First-principles data

With r2SCAN+rVV10, we obtain for MgMn2Hg2Te5 (Imm2) (on the lattice of MgCd2Hg2Te5) a magnetic moment per atom of 1.00 μ_B/atom. Calculations on ordered Ti₂BiSb₂.₅As₀.₅ (Amm2) ((010) plane strained biaxially by -1.2%) with HSEsol yield a density of states within about 0.4 eV of the Fermi energy of 0.261 states/eV per atom, a strain-induced change in total energy of 4.205 meV atom⁻¹ and a ⟨σ_∥⟩ (tension positive) of -2.712 GPa. With MS2, we obtain for BaZnGa₂Al (I-4m2) a computed band gap E_g of 0.00 eV. With WC, we obtain for RuO₂ (ruthenium(IV) oxide) (P4₂/mnm) an E_form of -1.27 eV per atom. Measurements on RuO2 (P42/mnm) find a formation enthalpy of -306 kJ/mol (tetragonal, 298 K).